DFT results

SevenNet-l3i5 (machine-learned potential) run on ZrV2NiSi2 (R-3m) (remark: doubtful: it relaxed to a cell whose proportions differ from the given one's by over 8%) finished: elastic stiffness constant C11 = 93.26 GPa, elastic stiffness constant C12 = 120.1 GPa, elastic stiffness constant C13 = 117.6 GPa, elastic stiffness constant C33 = 174.2 GPa, elastic stiffness constant C44 = 86.44 GPa
PBEsol run on NiW (Pm-3m) (remark: doubtful: the cell is unstable against strain in DFT) finished: elastic stiffness constant C11 = 146.4 GPa, elastic stiffness constant C12 = 355.2 GPa, elastic stiffness constant C44 = 90.29 GPa